Simulation summary

crystal; system; method; remark; result
a free-standing (101) film of 8 cation layers cut from polar orthorhombic (Pca21) ZrO2; polar axis c, with 3 NH3 taken up on each face per 37 Å² cell; one-shot HSE06 on r²SCAN+rVV10 orbitals and geometries; "not checked against measurements; includes the effect of the field from its faces' net charge; the bare film is only metastable; it may have no barrier to the lower form; only metastable"; ΔE_ads per NH3 vs. the bare slab (exothermic if negative) -0.863 eV
a free-standing (101) film of 8 cation layers cut from polar orthorhombic (Pca21) Hf0.5Zr0.5O2; polar axis c, Hf and Zr in alternate planes, with 1 HCl taken up on each face per 37 Å² cell; r²SCAN+rVV10; "not checked against measurements; includes the effect of the field from its faces' net charge; the bare film is only metastable; it may have no barrier to the lower form; only metastable"; ΔE_ads per HCl vs. the bare slab (exothermic if negative) -2.837 eV